Computed values

When lead (space group Fm3̄m, No. 225) is calculated with AM05, the DOS within ~0.2 eV of E_F is 0.493 states/eV per atom and the ⟨v_F⟩ is 14.35 10⁵ m/s.